{"compound": "cubic BP (boron phosphide)", "space_group": "F-43m, cubic", "system": "perfect a/2⟨110⟩ edge dislocation with a ⟨110⟩ line on {001}, Burgers vector 1/2⟨110⟩, line along ⟨110⟩, glide plane (001), core structure: 5/7 ring, dipole array with cores 15 Å apart", "method": "r²SCAN", "remark": "not checked against measurements; the crystal between the cell's cores is strongly sheared", "d_min(B-P) at the P core [Å]": 1.87, "maximum B–P bond length at the P core [Å]": 2.22, "d_P-P (P core) [Å]": 2.25}